* SiO2(101) (α-cristobalite, 4.9 single silanols/nm²), band of the antisymmetric deformation of CH3 bonded to C (mixed with the scissor of CH2 bonded to C and N; 13 modes per cell) at the reacting site after the step O-H* + Hf(NEt2)4 → O-Hf(NEt2)3* + HNEt2, cell covering 1.6 square nanometres: rev-vdW-DF2 (remark: such values missed their lab check in r2SCAN+rVV10; the product may have lower forms) harmonic vibrational frequency (intensity-weighted average) 1438 1/cm